DFT results

With DFT (r2SCAN), we obtain for monoclinic Mg7ReC12 (space group C2/m) (dopants on nearby sites) a shortest distance between the two Re atoms of 2.526 Å.